crystal; symmetry; case; lab value; functional; remark; result
NaCl-type magnesium selenide; -; [111] axis strained uniaxially by -1.5%; -; PET-MAD-S 1.6 (machine-learned potential); -; "E(ε) − E(0) 1.756 meV atom⁻¹; longitudinal stress in uniaxial tension (+) or compression (−) -1.805 GPa"
γ′-gallium selenide; -; -; GaSe (phase not stated): band gap = 2.13 eV; LC-ωPBE; -; calculated bandgap energy 6.1 eV
triclinic Mg4HfGe3O12; P-1, No. 2; -; -; r2SCAN; -; bulk modulus 204 GPa
SnGeS2Se2; C2; -; -; r2SCAN; doubtful: it includes the strain energy of another functional's geometry; heat of formation -0.1 eV atom⁻¹
monoclinic Ga4Al2SbAs5; C2, No. 5; -; -; HISS; -; average volume per atom 19 Å³ per atom
Zr3S2Se4; R3; -; -; HSE06+D3; -; lowest optical phonon frequency at Γ (imaginary shown as negative) 65.28 cm⁻¹
tetragonal La2YGa; P4/mmm, No. 123; -; -; r2SCAN; -; (ρλ)_c 16.04 10⁻¹⁶ Ω m²
trigonal Ge6SiC; P3m1, No. 156; +0.75% equibiaxial strain in (0001); -; PET-OMAD-S (machine-learned potential); -; average volume per atom 20 Å³ per atom
rhombohedral Zn2AlBiO6; R3, No. 146; -; -; PBEsol; -; bulk modulus 158 GPa
hexagonal CsLiTe; P-6m2, No. 187; -; -; PBEsol; without LO-TO splitting; ω_max(Γ) 319 cm⁻¹
cubic Ba2CrSbO6; Fm-3m, No. 225; -; -; PET-OMat-S (machine-learned potential); -; lowest optical phonon frequency at Γ (imaginary shown as negative) 123.3 cm⁻¹
fcc calcium; Fm-3m, No. 225; [111] axis strained uniaxially by -1.5%; -; MEAM (force field); -; "E(ε) − E(0) 0.796 meV atom⁻¹; longitudinal stress in uniaxial tension (+) or compression (−) -0.392 GPa"